{"compound": "Sr3Ru2O7", "space_group": "Ccce", "system": "Bi substituting for Ru, 1 in 8", "method": "HSE12s", "largest spin moment on one atom [μB]": 1.414}
{"compound": "Ge1 Sc4 Se3", "space_group": "No. 139", "system": "neutral vacancy on the selenium sublattice (site 2 of 2), 32 atoms per supercell", "method": "DFT (r2SCAN)", "density of states within about 0.4 eV of the Fermi level [states/eV per atom]": 0.433}
{"compound": "(110)-oriented Nb1 Pt2 surface", "space_group": "No. 139", "system": "7.2 Å thin film", "method": "MACE-MPA-0 (machine-learned potential)", "surface energy [J/m2]": 1.69}
{"compound": "(101)-oriented C1 Co4 Ga2 Mn2 surface", "space_group": "No. 139", "system": "4.2 Å thin film", "method": "PET-OMat-S (machine-learned potential)", "surface energy [J/m2]": 1.78}
{"compound": "Fe1 Ni2 Pt2 Si2", "space_group": "No. 12", "method": "hybrid DFT (HSE06)", "volume [Å³/atom]": 12.8}
{"compound": "B1 Ca2 Rh6", "space_group": "No. 225", "method": "PET-OMAD-S (machine-learned potential)", "bulk modulus [GPa]": 168}
{"compound": "Al5 Cu1 Hf1", "space_group": "No. 123", "system": "neutral copper on the hafnium site, 28 atoms per supercell", "method": "HISS", "density of states within about 0.4 eV of the Fermi level [states/eV per atom]": 0.297}
{"compound": "AlB2-type TaB2", "space_group": "P6/mmm", "system": "(10-11) surface, 8.3 Å film", "method": "r2SCAN+SOC", "surface energy [J/m2]": 1.55}
{"compound": "(010)-oriented orthorhombic EuF3 surface", "system": "10.5 Å thin film", "method": "hybrid DFT (HSE06)", "remark": "doubtful", "ionization energy [eV]": 10.40}
{"compound": "Ag4Al3", "space_group": "I4mm", "system": "Ni substituting for Al (site 3 of 3), 1 in 15", "method": "HSEsol", "remark": "doubtful", "density of states within about 0.4 eV of the Fermi level [states/eV per atom]": 0.251}
{"compound": "At2 Pb1", "space_group": "No. 166", "system": "2D sheet, thickness 1 layer", "method": "r2SCAN+rVV10", "hole mass (harmonic mean over directions) [m_e]": 0.980}
{"compound": "N1 Ti2 Zn1", "system": "(10-10)-oriented film, ~13 Å thick, outermost Ti replaced by Cr", "method": "hybrid DFT (HSE06)", "net magnetic moment [μB/atom]": 0.36}
{"compound": "Cd1 Mg1 O5 Zn3", "space_group": "No. 8", "method": "RS-DDH", "theoretical widest gap near the Fermi level [eV]": 2.507, "theoretical gap between filled and empty levels [eV]": 2.507}
{"compound": "Ir1 Mo1 Si1", "space_group": "No. 62", "system": "neutral molybdenum on the iridium site, 24 atoms per supercell", "method": "r2SCAN-L", "density of states within about 0.4 eV of the Fermi level [states/eV per atom]": 0.662}
{"compound": "Al1 N3 Zr4", "space_group": "No. 194", "system": "oxygen-on-nitrogen substitution (site 1 of 2), on 1 of 18 sublattice sites", "method": "DFT (PBEsol)", "density of states within about 0.4 eV of the Fermi level [states/eV per atom]": 0.295}
{"compound": "C1 Sc1 Sn1 Zr1", "space_group": "No. 186", "method": "hybrid DFT (HSE06)", "remark": "doubtful: it includes the strain energy of another functional's geometry", "formation energy [eV/atom]": -0.88}
{"compound": "Mo2 S8 Ti1 W1", "space_group": "No. 156", "method": "DFT (PBEsol)", "density of states within about 0.4 eV of the Fermi level [states/eV per atom]": 0.138}
{"compound": "RaFAt", "space_group": "P4/nmm", "system": "(101) surface, 8.3 Å film", "method": "mBEEF", "ionization energy [eV]": 4.48}
{"compound": "Co5 Ta1 Ti6", "space_group": "No. 71", "method": "DFT (r2SCAN)", "remark": "doubtful", "formation energy [eV/atom]": -0.28}
{"compound": "Ga1 Pt1 Zr1", "space_group": "No. 190", "system": "scandium-on-zirconium substitution, on 1 of 12 sublattice sites", "method": "hybrid DFT (HSE06)", "density of states within about 0.4 eV of the Fermi level [states/eV per atom]": 0.273}
{"compound": "Al2 Ge2 O8 Sr1", "space_group": "No. 147", "system": "nitrogen-on-oxygen substitution (2-fold site), on 1 of 24 sublattice sites", "method": "r2SCAN+D3(BJ)", "net spin moment of the cell [μB]": 1, "largest spin moment on one atom [μB]": 0.658}
{"compound": "Mg1 Sc5 Se6", "space_group": "No. 12", "method": "DFT (r2SCAN)", "lattice constant a [Å]": 6.686, "lattice constant b [Å]": 11.61, "lattice constant c [Å]": 6.687}
{"compound": "Cu2 Mn1 Zn2 Zr1", "space_group": "No. 44", "method": "DFT (r2SCAN)", "formation energy [eV/atom]": -0.21}
{"compound": "Rh2 Ti1 V1", "space_group": "No. 123", "method": "RPA@r2SCAN", "energy of mixing from TiRh and VRh in the P4/mmm structure [meV/atom]": 37.84}